Calculated properties

## ordered BaS₀.₂₅Se₀.₇₅ (R3̄m, No. 166)
LDA (VWN) results
reciprocal of the direction-averaged inverse hole effective mass: 0.496 m_0

## SrLiAs (P6₃/mmc, No. 194)
DFT (LDA) results
reciprocal of the direction-averaged inverse hole effective mass: 0.260 m_0

## LaOBr (lanthanum oxybromide) (P4/nmm, No. 129), lattice parameters set to YOBr values
vdW-DF-cx results
remark: doubtful: it relaxed to a cell whose proportions differ from the given one's by over 8%
reciprocal of the direction-averaged inverse hole effective mass: 0.697 m_0

## HfSSe (C2/m, No. 12)
r2SCAN+D3(BJ) results
reciprocal of the direction-averaged inverse hole effective mass: 0.303 m_0

## Mg₂Sn₃ZnO₆ (Pm, No. 6)
DFT-r2SCAN results
remark: doubtful
reciprocal of the direction-averaged inverse hole effective mass: 2.396 m_0

## Li8SnPbO8 (Amm2), on the lattice of Li8SnGeO8
DFT (LDA) results
reciprocal of the direction-averaged inverse hole effective mass: 1.219 m_0

## SrLaScO₄ (I4mm, No. 107)
TPSS results
remark: doubtful
reciprocal of the direction-averaged inverse hole effective mass: 1.153 m_0

## Sb3Cl14Br (I4/m), on the lattice of P3Cl14Br
DFT-r2SCAN results
remark: doubtful
reciprocal of the direction-averaged inverse hole effective mass: 6.710 m_0

## Na₃AuS₂ (R32, No. 155), lattice parameters set to Ag₃AuS₂ values
DFT (LDA) results
reciprocal of the direction-averaged inverse hole effective mass: 1.177 m_0

## Cu₂CdSiSe₂Te₂ (C2, No. 5), -3% [001] uniaxial strain, lateral dimensions fixed
DFT-PBEsol results
reciprocal of the direction-averaged inverse hole effective mass: 0.160 m_0
elastic strain energy: 6.137 meV/atom
longitudinal stress in uniaxial tension (+) or compression (−): -2.612 GPa

## AgGaP₂Se₆ (P3̄1c, No. 163), biaxial ε∥ = -1%, (0001) plane
rev-vdW-DF2 results
remark: doubtful
reciprocal of the direction-averaged inverse hole effective mass: 0.965 m_0

## Mg₂CdZn₂Se₅ (I4̄m2, No. 119)
DFT-PBEsol results
reciprocal of the direction-averaged inverse hole effective mass: 0.345 m_0

## LuAgO₂ (P6₃/mmc, No. 194), +1.12% shear, axes [0001] and [11̄00]
DFT-r2SCAN results
remark: doubtful
reciprocal of the direction-averaged inverse hole effective mass: 1.375 m_0

## C₆H₁₂Se₂ (P1̄, No. 2)
DFT (LDA) results
remark: doubtful
reciprocal of the direction-averaged inverse hole effective mass: 4.106 m_0

## KMg₄PAs₂ (P4/mmm, No. 123)
DFT (LDA) results
reciprocal of the direction-averaged inverse hole effective mass: 0.632 m_0

## SrSbS₄ (P1̄, No. 2)
DFT-HSE06 results
remark: doubtful
reciprocal of the direction-averaged inverse hole effective mass: 0.918 m_0